Calculated properties

An isolated 0.7 nm thick (110) slab of Ta (Im-3m) (3 monolayers, 300 K, transport along [1-1-1]) was studied in RPBE on rescaled r2SCAN geometries (remark: not checked against measurements), where its ballistic conductance per unit width equals 12.9 G₀/nm, its ballistic conductance per unit area equals 1.41 ×10¹⁵ S/m², its specific ballistic conductance (G/A) divided by its bulk value equals 0.836 and its bulk-normalized conductivity (CRTA, same τ as bulk) equals 0.730.
Within r2SCAN, an isolated 0.22 nm thick (110) slab of Mo (Im-3m) (1 ML, T = 300 K, I ∥ [1-1-1]) (remark: not checked against measurements; the relaxation wasn't fully converged; magnetic here, unlike the bulk, perhaps spuriously; functionals differ widely on its moments) is found to have a ballistic conductance per unit width for a Fermi level shift of -0.2 eV of 7.87 G₀/nm, a ballistic conductance per unit width for a Fermi level shift of -0.1 eV of 8.40 G₀/nm, a ballistic conductance per unit width for a Fermi level shift of +0.1 eV of 9.30 G₀/nm and a ballistic conductance per unit width for a Fermi level shift of +0.2 eV of 9.45 G₀/nm.
Within RPBE on rescaled r2SCAN geometries, an isolated 1.23 nm thick (111) slab of CoSi2 (Fm-3m) ([1-21] transport at 300 K, 12 atomic layers, two Si-terminated surfaces with an as-cut outer Si–Co interlayer distance of 0.77 Å) (remark: not checked against measurements) is found to have a ballistic conductance per unit width for a Fermi level shift of -0.2 eV of 13.4 G₀/nm, a ballistic conductance per unit width for a Fermi level shift of -0.1 eV of 13.3 G₀/nm, a ballistic conductance per unit width for a Fermi level shift of +0.1 eV of 11.9 G₀/nm and a ballistic conductance per unit width for a Fermi level shift of +0.2 eV of 10.1 G₀/nm.
An isolated 0.78 nm thick (001) slab of MoSi2 (I4/mmm) (6 atomic layers thick, terminated on each side by Si 1.29 Å above the next Mo plane before relaxation, ordered top-side N adsorption at 9.7×10¹⁴ atoms/cm², [110] transport at 300 K) was studied in PBEsol on rescaled r2SCAN geometries (remark: not checked against measurements), where its ballistic conductance per unit width for a Fermi level shift of -0.2 eV equals 4.24 G₀/nm, its ballistic conductance per unit width for a Fermi level shift of -0.1 eV equals 5.29 G₀/nm, its ballistic conductance per unit width for a Fermi level shift of +0.1 eV equals 7.07 G₀/nm and its ballistic conductance per unit width for a Fermi level shift of +0.2 eV equals 6.74 G₀/nm.